DFT results

Formula; Symmetry; System; experiment; Method; Remark; Result
In4GaP3Sb2; R3m; -; -; PBEsol; -; "Hill shear modulus 24.20 GPa; E_VRH 63.25 GPa; C11 86.30 GPa; C12 39.54 GPa; C13 33.20 GPa; C33 107.3 GPa"
orthorhombic CoNi₂Si₆(001); Immm; 11.4-Å-thick slab; -; r2SCAN; doubtful: it includes the strain energy of another functional's geometry; E_surf 1.55 J m⁻²
rhombohedral BiSbSeTe₂; R3m; two-dimensional (2D) nanosheet, 1-layer; -; PBE+D3(BJ); doubtful; conduction band minimum below the vacuum level 4.32 eV
monoclinic ordered Mg₀.₅Zn₀.₅Se; Cm; N(Se) (site 3 of 4), 6.25% N doping; -; PBEsol; -; "unit-cell edge length a 14.97 Å; unit-cell edge length b 3.999 Å; c 7.038 Å; ⟨d⟩ from the doped site to its 4 NNs 1.998 Å; change in cell volume per atom -4.137 %"
β-PdCu(110); -; 10.5-Å-thick slab; -; LDA; -; electron work function 5.44 eV
monoclinic VPtSe₂Te₂; Cm; two-dimensional (2D) nanosheet, 2 layers thick; -; vdW-DF-cx; -; electron work function 4.63 eV
rhombohedral ordered PbS₀.₅Te₀.₅; R-3m; Se(S), 1/7 substitution; -; PBEsol; -; "unit-cell edge length a 4.374 Å; c 21.47 Å; ⟨d⟩ from the doped site to its 6 NNs 3.054 Å; change in cell volume per atom 0.723 %"
orthorhombic Pb₃S₂Se; Immm; Pb(Se)×, 30 atoms/cell; -; PBEsol; -; "calculated gap between the highest occupied and lowest unoccupied levels 0.000 eV; calculated width of the largest electronic gap close to EF 0.241 eV"
Fe2TaVO8; Amm2; -; -; r2SCAN; -; V/N 12.4 Å³/atom
rock-salt LuS; Fm-3m; (110) surface, 9.4 Å film; -; PBEsol; -; "avg. NN distance rNN 2.610 Å; separation of the film's two opposite outermost atomic planes 7.669 Å; minimum nearest-neighbour distance 2.550 Å"
In2Si2O7; C2/m; (110) surface, 10.4 Å film; -; PBE; -; calculated minimum direct band gap 2.546 eV
rhombohedral InSe; R3m; two-dimensional (2D) nanosheet, 2 layers thick; -; r2SCAN+rVV10; -; VBM depth below vacuum 5.93 eV
monoclinic Sn₄S₅TeSe₂; Pm; -; -; PBE+D3(BJ); -; "mean interatomic distance between selenium and its 3 nearest neighbouring atoms 2.705 Å; mean interatomic distance between tellurium and its 3 nearest neighbouring atoms 2.926 Å"
orthorhombic ZrTe₅; Cmcm; Zrᵢ×, 36 atoms/cell; -; r2SCAN+D3(BJ); -; largest displacement of a host atom 0.425 Å
orthorhombic PtSn₄(001); Ccce; 6.4-Å-thick slab; -; PBEsol; -; E_surf 0.77 J m⁻²
Pt3CoGe2Si2; Pm; -; -; PBE; -; electronic density of states near the Fermi level (within about 0.4 eV) 0.298 states/eV per atom
wurtzite SiC; -; -; band gap = 3.3 eV (2H); GFN1-xTB (tight binding); -; calculated Eg 2.69 eV
corundum-type In2O3; R-3c; -; formation enthalpy = -925.92 kJ/mol (α, 298 K); PBEsol+D3; -; formation energy -1.69 eV/atom
RuAl; -; film with its surfaces parallel to the (110) planes, approximately 8 Å thick, with Ta on the outermost Al sites; -; PBEsol; -; electron work function 5.05 eV
Hf2CN; P4/mmm; -; -; PBEsol; -; electronic density of states near the Fermi level (within about 0.4 eV) 0.207 states/eV per atom
HgZn2S2Se; Imm2; -; -; PBEsol; -; formation energy -0.58 eV/atom
A-type Y₂O₃(11-20); P-3m1; 9.2-Å-thick slab; -; LDA; -; VBM depth below vacuum 4.57 eV
trigonal K₃S₂O; P3; -; -; SevenNet-l3i5 (machine-learned potential); -; formation energy -1.03 eV/atom
monoclinic InAl₃AsBi₃(010); Cm; 8.9-Å-thick slab; -; r2SCAN+rVV10; -; VBM depth below vacuum 4.73 eV
orthorhombic MgZnGeO₄; Imma; Cu(Zn), 1/4 substitution; -; HSE06; doubtful; calculated width of the largest electronic gap close to EF 2.846 eV
rhombohedral B₂NP; R3m; -; -; PBE; -; V/N 8.9 Å³/atom
trigonal BeZnO₂; P3m1; -; -; PBEsol+D3; -; "calculated width of the largest electronic gap close to EF 2.155 eV; calculated gap between the highest occupied and lowest unoccupied levels 2.155 eV"
tetragonal ordered CdSe₀.₅Te₀.₅(100); P4/nmm; 8.3-Å-thick slab; -; PBEsol; -; VBM depth below vacuum 4.74 eV
rhombohedral Cd₂NF; R-3m; -; -; PET-MAD-S 1.6 (machine-learned potential); without LO-TO splitting; highest phonon wavenumber at q = 0 (without LO–TO splitting) 418 1/cm
rhombohedral Li₂MgMn₃O₈; R-3m; vanadium substituting for Mn, 1/6 substitution; -; PBE; -; "unit-cell edge length a 5.779 Å; c 14.69 Å; ⟨d⟩ from the doped site to its 6 NNs 1.934 Å; change in cell volume per atom 0.485 %"
alpha-FeF₃; -; -; -; WC; not the ground state; calculated gap between the highest occupied and lowest unoccupied levels 0.107 eV
GaS; -; two-dimensional (2D) nanosheet; -; PBE; -; conduction band minimum below the vacuum level 3.94 eV